Hartree-Fock run on ordered GaSe0.625S0.375 (P3m1, no. 156), Ge-on-Ga substitution (site 2 of 8), on 1 of 24 sublattice sites (remark: doubtful) finished: net spin magnetic moment per cell = 1 μB